Computed values

DFT-HSE06 run on monoclinic ZrMn3In6 in Pm, monoclinic finished: computed band gap = 0.0 eV
HSE12s run on trigonal Ru3CuAl2(10-10) in P-3m1, trigonal, film thickness 14.5 Å finished: computed band gap = 0.0 eV
HSE12 run on tetragonal MnFeAl(110) in I4mm, tetragonal, film thickness 9.4 Å finished: computed band gap = 0.0 eV
HISS run on YCu4Zn2 in I4/mmm finished: computed band gap = 0.0 eV
DFT-PBEsol run on tetragonal Sc3Pd2Cu(110) in P4/mmm, tetragonal, film thickness 6.9 Å finished: computed band gap = 0.0 eV
HSE03 run on monoclinic Mn2Pd6Ag(100) in C2/m, monoclinic, film thickness 8.2 Å (remark: not the ground state) finished: computed band gap = 0.0 eV
r2SCAN+D3(BJ)-ATM run on tetragonal SrPdAgAs2(100) in P4/nmm, tetragonal, film thickness 4.4 Å finished: computed band gap = 0.0 eV
HISS run on tetragonal NbRuCu in I4mm, tetragonal finished: computed band gap = 0.0 eV
DFT-HSE06 run on hexagonal CsY2TlSe4(11-20) in P-6m2, hexagonal, film thickness 4.1 Å finished: computed band gap = 3.3 eV
DFT-HSE06 run on monoclinic potassium manganese trifluoride(100) in P21/m, monoclinic, film thickness 8.8 Å (remark: not the ground state) finished: computed band gap = 3.7 eV
DFT-HSE06 run on thenardite-type cadmium orthosilicate(001), film thickness 5.9 Å finished: computed band gap = 2.9 eV
DFT-r2SCAN run on Y6N5F, (010) film, about 10 Å thick ({110} on the underlying cubic axes) finished: computed band gap = 0.0 eV
HSEsol run on monoclinic NbSn3S8 in P2/m, monoclinic, two-dimensional crystal, 1L nanosheet finished: computed band gap = 0.0 eV
HSE12s run on rhombohedral Ru2Co2NiAl5(11-20) in R-3m, rhombohedral, film thickness 8.2 Å finished: computed band gap = 0.0 eV
MS0 run on tetragonal Zr2Pt2GaBi(110) in I-42d, tetragonal, film thickness 4.5 Å finished: computed band gap = 0.0 eV
evGW0@PBEsol run on monoclinic MgCdZn2Te4 in Cm, monoclinic finished: computed band gap = 1.8 eV
Hartree-Fock run on orthorhombic AgZn2GaO4 in I222, orthorhombic finished: computed band gap = 10.2 eV
HISS run on tetragonal AgCd2AlSe4(100) in I-42m, tetragonal, film thickness 6.0 Å finished: computed band gap = 2.5 eV
BEEF-vdW run on trigonal Mg2YAs2 in P-3m1, trigonal finished: computed band gap = 0.0 eV
PBEsol+D3(BJ) run on orthorhombic Ag3Cu5 in Cmmm, orthorhombic finished: computed band gap = 0.0 eV
r2SCAN+D3(BJ) run on rhombohedral nickel(II) telluride in R3m, rhombohedral, two-dimensional crystal, N = 3 layers finished: computed band gap = 0.0 eV
DFT-HSE06 run on monoclinic Ta5Pt(110) in C2/m, monoclinic, film thickness 9.5 Å finished: computed band gap = 0.0 eV
HSE06+D3(BJ) run on Sb2Se3 in P21/c finished: computed band gap = 1.3 eV [experiment: Sb2Se3 (orthorhombic, Pnma): band gap = 1.2 eV]
HSE06+D3 run on monoclinic CdClI in P21/m, monoclinic, two-dimensional crystal, 1L nanosheet finished: computed band gap = 3.9 eV